compound & case & functional & remark & result \\
\hline
amorphous indium gallium zinc oxide with an atomic ratio of In:Ga:Zn = 3:2:1 & In atom (bonded to 6 O at 2.08 to 2.46 Å), defect-free, melt-quenched sample 1 & HSE06 on r²SCAN geometries & such values missed their lab check, which had only other elements; a learned potential made the glass & ¹¹⁵In quadrupolar coupling constant C_Q 272 MHz \\
am-InGaZnO$_{4}$ & In atom (bonded to 5 O at 2.01 to 2.18 Å), defect-free, melt-quenched sample 1 & LAK on r²SCAN geometries & such values missed their lab check, which had only other elements; a learned potential made the glass & ¹¹⁵In quadrupolar coupling constant C_Q -186 MHz \\
amorphous In2O3 & In atom (with a share of the trapped electrons; neighbours O at 2.14, 2.22, 2.23, 2.25 and 2.32 Å; nearest metal In at 2.94 Å; 2.48 Å from the defect) at interstitial H (charge -1; as a hydroxyl; nearest metals In at 2.5 Å, In at 2.5 Å, In at 2.6 Å, In at 2.8 Å and In at 2.8 Å) & LAK on r²SCAN geometries & such values missed their lab check, which had only other elements; a learned potential made the glass; it may ionize in a larger cell; metals trap two of the electrons, and in HSE06 such forms are almost never as stable as charge +1; includes a lasting rearrangement of the glass & ¹¹⁵In quadrupolar coupling constant C_Q 196 MHz; asymmetry parameter η of the electric field gradient tensor 0.16 \\
amorphous In-Ga-Zn oxide (In:Ga:Zn = 4:1:1) & In atom (bonded to 5 O; 3.63 Å from the defect) at an O vacancy (charge 0; the missing O was bonded to 4 In; nearest metals In at 1.7 Å, In at 1.9 Å, In at 2.4 Å, In at 2.7 Å and In at 3.5 Å) & HSE06 on r²SCAN geometries & such values missed their lab check, which had only other elements; a learned potential made the glass & ¹¹⁵In quadrupolar coupling constant C_Q 344 MHz \\
amorphous indium gallium zinc oxide with an atomic ratio of In:Ga:Zn = 4:2:3 & In atom (bonded to 6 O at 2.16 to 2.25 Å), defect-free, melt-quenched sample 5 & HSE06 on r²SCAN geometries & such values missed their lab check, which had only other elements; a learned potential made the glass & ¹¹⁵In quadrupolar coupling constant C_Q -96 MHz \\
a-InGaO (In:Ga = 1:2) & In atom (bonded to 5 O; 2.58 Å from the defect) at interstitial H (charge +1; as a hydroxyl; nearest metals Ga at 2.5 Å, In at 2.6 Å, In at 2.6 Å, In at 2.9 Å and In at 2.9 Å) & LAK on r²SCAN geometries & such values missed their lab check, which had only other elements; a learned potential made the glass; includes a lasting rearrangement of the glass & ¹¹⁵In quadrupolar coupling constant C_Q -334 MHz \\
amorphous indium gallium zinc oxide with an atomic ratio of In:Ga:Zn = 3:1:2 & In atom (with a share of the trapped electrons; neighbours O at 2.13, 2.14 and 2.26 Å; nearest metal Zn at 2.57 Å; 2.4 Å from the defect) at interstitial H (charge -1; as a hydroxyl; nearest metals In at 2.4 Å, In at 2.5 Å, Ga at 2.6 Å, Zn at 2.7 Å and Zn at 2.8 Å) & HSE06 on r²SCAN geometries & such values missed their lab check, which had only other elements; a learned potential made the glass; metals trap two of the electrons, and in HSE06 such forms are almost never as stable as charge +1 & ¹¹⁵In quadrupolar coupling constant C_Q -435 MHz; asymmetry parameter η of the electric field gradient tensor 0.54 \\
amorphous indium gallium zinc oxide with an atomic ratio of In:Ga:Zn = 3:1:1 & In atom (bonded to 5 O; to 6 O without the defect; 2.49 Å from the defect) at an O vacancy (charge +2; the missing O was bonded to 4 In; nearest metals In at 2.3 Å, In at 2.4 Å, In at 2.5 Å, In at 2.6 Å and In at 3.6 Å) & LAK on r²SCAN geometries & such values missed their lab check, which had only other elements; a learned potential made the glass & ¹¹⁵In quadrupolar coupling constant C_Q 233 MHz \\
amorphous indium gallium zinc oxide with an atomic ratio of In:Ga:Zn = 10:1:1 & In atom (neighbours O at 2.09, 2.09, 2.16, 2.18 and 2.28 Å; nearest metal In at 3.36 Å; 2.5 Å from the defect) at an O vacancy (charge +2; the missing O was bonded to 3 In; nearest metals In at 2.3 Å, In at 2.3 Å, In at 2.5 Å, In at 3.1 Å and In at 3.2 Å) & HSE06 on r²SCAN geometries & such values missed their lab check, which had only other elements; a learned potential made the glass; the sign means little, as η is near 1 & ¹¹⁵In quadrupolar coupling constant C_Q 304 MHz; asymmetry parameter η of the electric field gradient tensor 0.90 \\
amorphous indium gallium zinc oxide with an atomic ratio of In:Ga:Zn = 2:1:2 & In atom (bonded to 6 O at 2.14 to 2.37 Å), defect-free, melt-quenched sample 4 & r2SCAN & such values missed their lab check, which had only other elements; a learned potential made the glass & ¹¹⁵In quadrupolar coupling constant C_Q 155 MHz; asymmetry parameter η of the electric field gradient tensor 0.57 \\
amorphous indium gallium zinc oxide with an atomic ratio of In:Ga:Zn = 2:1:1 & In atom (bonded to 6 O at 2.09 to 2.33 Å), defect-free, melt-quenched sample 5 & r2SCAN & such values missed their lab check, which had only other elements; a learned potential made the glass & ¹¹⁵In quadrupolar coupling constant C_Q -242 MHz; asymmetry parameter η of the electric field gradient tensor 0.88 \\